Calculated properties

formula & symmetry & functional & remark & result & observed \\
\hline
ytterbium monoarsenide & Fm-3m & RPBE & - & cell parameter a 5.884 angstrom & a = 5.698 Å (NaCl type) \\
barium titanium germanate & Cmm2 & revPBE+D3 & - & static dielectric constant 22 & - \\
Bi2MnTe4 & R-3m & r²SCAN+rVV10 & without LO-TO splitting & top zone-centre optical mode 157 1/cm & - \\
La10OSe14 & I4_1/acd & AM05 & - & theoretical min. direct gap 1.51 eV & - \\